Simulation summary

* CoC₄N₂H₄Br₂ (Cmmm, orthorhombic): rVV10 (remark: doubtful: it relaxed to a cell whose proportions differ from the given one's by over 8%) volume 12.1 Å3/atom
* Ti₂AlRuN₄ (P6̄m2, hexagonal): HSE03 computed band gap 0.00 eV
* HgGa₄P₄Te (R3m, rhombohedral): SCAN (remark: doubtful: it includes the strain energy of another functional's geometry) formation enthalpy -0.31 eV/atom
* Mg2CdZn2Se5 (I-4m2): WC Debye temperature from elastic constants 222.2 K